Calculated properties

the Bethe-Salpeter equation for an X-ray absorption spectrum (on r2SCAN's bands) predicts that orthorhombic perovskite TiCaO3 (remark: at one of O's 2 sites) has a Bethe–Salpeter O 1s photoabsorption cross section at the lowest-energy peak of 1.79 Mb. the Bethe-Salpeter equation for an X-ray absorption spectrum (on r2SCAN's bands) predicts that HgCa3O4 in #59 (remark: at one of O's 3 sites) has a Bethe–Salpeter O 1s photoabsorption cross section at the lowest-energy peak of 1.01 Mb.